Calculated properties

Within HSE06, the (010) surface plane of RbNa5As2 (Immm, orthorhombic) (13.4 Å film) is found to have a mean distance to the closest neighbouring atom of 2.997 angstrom, a vertical distance between the film's topmost and bottommost nuclei of 11.90 angstrom and a min. internuclear distance of 2.828 angstrom.
Within r2SCAN, rhombohedral barium titanate (R3m, rhombohedral) is found to have an a of 5.680 angstrom and a cell length c of 6.993 angstrom. Experimentally, it has a = 5.656, c = 6.951 Å (rhombohedral, hexagonal axes).
Within LDA, the (110) surface plane of Mg2Cr2O7 (C2/m, monoclinic) (9.9 Å film) is found to have a magnetic moment per atom of 0.2 μB per atom.
The neutral v_{Ta} defect (next to 8 Ru, 4 Ta and 2 Ti) in Ti3Ta2NbRu6 (P4mm, tetragonal) (24-atom cell) was studied in AM05, where its electronic DOS in a window of about ±0.4 eV centered on the Fermi energy equals 0.452 states/eV per atom.
Within optPBE-vdW, a slab cut parallel to the (110) plane of Ta3Cr (about 9 Å thick, with Mo for the outermost Cr) is found to have an electronic DOS in a window of about ±0.2 eV centered on the Fermi energy of 0.949 states/eV per atom.
The neutral Al_{i} defect in CaAu8Al4 (C2/m, monoclinic) (26-atom cell, from the pure elements) was studied in SevenNet-0 (machine-learned potential), where its energy of formation equals 0.1 eV.
The Pd_{Zr} defect in tetragonal zirconia (1 in 16) was studied in HSE06, where its a equals 3.593 angstrom, its cell length c equals 5.231 angstrom, its average bond length at the dopant site (4 nearest neighbors) equals 1.994 angstrom and its change in average atomic volume equals 0.809 %.
Within HSE06, the neutral Ti_{Al} defect in TiIrCuAl (F-43m, cubic) (32-atom cell, from the pure elements) (remark: doubtful: it includes the strain energy of another functional's geometry) is found to have an energy of formation of 0.5 eV.
The neutral C_{i} defect in RhZn2Ga (P63/mmc, hexagonal) (32-atom cell) was studied in HISS, where its electronic DOS in a window of about ±0.4 eV centered on the Fermi energy equals 0.204 states/eV per atom.
Within PBEsol, the (0001) surface of hexagonal YH3O3 (P63/m) (5.2 Å film) is found to have a calculated energy gap of 4.0 eV.
Within r2SCAN+SOC, Nb3B2 (P4/mbm) is found to have an electronic DOS in a window of about ±0.4 eV centered on the Fermi energy of 0.295 states/eV per atom.
The Mn_{Fe} defect (6-fold site) in La2Fe3 (P-3m1, trigonal) (1 in 18) was studied in PBEsol, where its electronic DOS in a window of about ±0.4 eV centered on the Fermi energy equals 1.266 states/eV per atom, its spin polarization P close to the Fermi level equals 2.35 %, its total spin magnetic moment of the cell equals 22.14 Bohr magnetons and its highest spin moment of any atom equals 1.647 Bohr magnetons.
The Ba_{Sr} defect in SrCuCrAs2 (I-4m2, tetragonal) (1 in 5) was studied in r2SCAN+rVV10, where its electronic DOS in a window of about ±0.4 eV centered on the Fermi energy equals 0.378 states/eV per atom, its spin polarization P close to the Fermi level equals 92.25 %, its total spin magnetic moment of the cell equals 15 Bohr magnetons and its highest spin moment of any atom equals 3.202 Bohr magnetons.
Within r2SCAN+D3(BJ), the As_{N} defect (next to 1 Ta and 5 Zr) in Zr5TaN6 (Pm, monoclinic) (1 in 12) is found to have a ΔE_sub of 5.0 eV.
The neutral v_{Al} defect (site 1 of 2) in Ti2TaRu6Al3 (P-3m1, trigonal) (36-atom cell) was studied in HSE06, where its electronic DOS in a window of about ±0.4 eV centered on the Fermi energy equals 0.488 states/eV per atom.
Pb3SSeTe (C2/m) was studied in optB86b-vdW (remark: doubtful: it includes the strain energy of another functional's geometry), where its E_form equals -0.5 eV per atom.
The (001) surface plane of Sr4RhPt (C2/c, monoclinic) (5.6 Å film) was studied in vdW-DF2, where its work function Φ equals 2.7 eV.
A two-dimensional structure of Ca2MnI6 (R-3, rhombohedral) (2 layers) was studied in BEEF-vdW, where its highest spin moment of any atom equals 4.404 Bohr magnetons.
BaZnTiSe4 (P4/nbm, tetragonal) was studied in LDA, where its calculated min. direct gap equals 2.028 eV.
Within LDA, Hf2TiS5Se (Cm) (remark: doubtful: the gap is so narrow that the bands may be inverted) is found to have an average electron effective mass of 0.60 m0.
The neutral Ge_{Sc} defect in Sc2HfPd3Ge3 (Amm2, orthorhombic) (36-atom cell, from the pure elements) was studied in HSE06 (remark: doubtful: it includes the strain energy of another functional's geometry), where its energy of formation equals 3.5 eV.
Within MACE-MPA-0 (machine-learned potential), Mg2CuAl (P4mm) is found to have a Hill-averaged shear modulus G_H of 25.68 GPa, an aggregate Young's modulus Y (VRH) of 66.55 GPa, an elastic modulus C11 of 82.44 GPa, an elastic modulus C12 of 35.13 GPa, an elastic modulus C13 of 44.89 GPa and an elastic modulus C33 of 74.40 GPa.
Within r2SCAN+rVV10, the (110) surface plane of Co3CuAl4 (P2/m, monoclinic) (4.6 Å film) is found to have a work function Φ of 4.6 eV.
Within HSE06, the (010) surface of Pb4SnS2Se3 (Cm) (6.4 Å film) is found to have a calculated energy gap of 1.0 eV.
The Sb_{V} defect in VWMoMn (F-43m, cubic) (1 in 8) was studied in MACE-MPA-0 (machine-learned potential), where its ΔE_sub equals 1.4 eV.
BeY3CrS7 (P63, hexagonal) was studied in r2SCAN+rVV10 (remark: not the ground state), where its highest spin moment of any atom equals 2.831 Bohr magnetons.
The Ag_{Ta} defect in potassium tantalate (KTaO3) (Pm-3m, cubic) (25% Ag) was studied in r2SCAN+rVV10 (remark: doubtful: the moment doesn't fit the electron count, so bands are partly filled on this k-mesh), where its total spin magnetic moment of the cell equals 1.062 Bohr magnetons and its highest spin moment of any atom equals 0.168 Bohr magnetons.
The neutral v_{Si} defect (site 1 of 3) in Si3CGe2 (Cm, monoclinic) (36-atom cell) was studied in PBEsol, where its electronic DOS in a window of about ±0.4 eV centered on the Fermi energy equals 0.189 states/eV per atom.
Within HSE06, the (001) surface plane of Pb2SO4F2 (C2/c, monoclinic) (8.2 Å film) is found to have a calculated min. direct gap of 5.311 eV.
Within r2SCAN+SOC, Pt2GeSi (Pmc21, orthorhombic) is found to have a mean atomic volume of 16 Å^3/atom.
Within MACE-MPA-0 (machine-learned potential), the Pd_{Ru} defect in Ru3Sn7 (Im-3m, cubic) (1 in 12) is found to have a ΔE_sub of -0.4 eV.
A two-dimensional structure of h-ditungsten trinitride (3 layers) was studied in vdW-DF3-opt2, where its calculated energy gap equals 0.0 eV.